First-principles data

formula  space group  case  theory  result
YIn₂Sc₂N₅  R3̄m  -  PET-OMAD-S (machine-learned potential)  minimum optical phonon frequency ω_min at the Γ point (imaginary modes negative) 82.56 cm-1; average κL at 300 K 7.560 W/(m·K); κL (⊥ c, 300 K) 8.096 W/(m·K); c-axis lattice thermal conductivity at 300 K 6.488 W/(m·K); isotopically pure lattice thermal conductivity κ_pure at 300 K, averaged over x, y and z 7.564 W/(m·K)
Zn3Ga2Se6  R3  +2% uniaxial strain along [0001]  DFT-PBEsol  minimum optical phonon frequency ω_min at the Γ point (imaginary modes negative) 52.93 cm-1
Ag₄HfMg  Cmmm  3 GPa  DFT-r2SCAN  minimum optical phonon frequency ω_min at the Γ point (imaginary modes negative) 30.97 cm-1
GaBP2  P3m1  +1% uniaxial strain along [1-100]  DFT-PBEsol  minimum optical phonon frequency ω_min at the Γ point (imaginary modes negative) 113.8 cm-1; average κL at 300 K 52.00 W/(m·K); κL (⊥ c, 300 K) 54.70 W/(m·K); c-axis lattice thermal conductivity at 300 K 46.60 W/(m·K); isotopically pure lattice thermal conductivity κ_pure at 300 K, averaged over x, y and z 55.42 W/(m·K)
NaCaLaBr6  P3  -  DFT-PBEsol  minimum optical phonon frequency ω_min at the Γ point (imaginary modes negative) 46.74 cm-1; average ε∞ 4.283; orientationally averaged refractive index in the long-wavelength limit 2.070; linear birefringence (e-ray index minus o-ray index) 0.046
Al₂PAs  P3m1  (0001) plane strained biaxially by -1.2%  GFN1-xTB (tight binding)  minimum optical phonon frequency ω_min at the Γ point (imaginary modes negative) 64.94 cm-1
ZnHg₃S₂Te₂  Pmm2  (001) plane strained biaxially by +2.4%  DFT-PBEsol  minimum optical phonon frequency ω_min at the Γ point (imaginary modes negative) 14.53 cm-1
Al4N3P  P3m1  -  DFT-r2SCAN  minimum optical phonon frequency ω_min at the Γ point (imaginary modes negative) 111.4 cm-1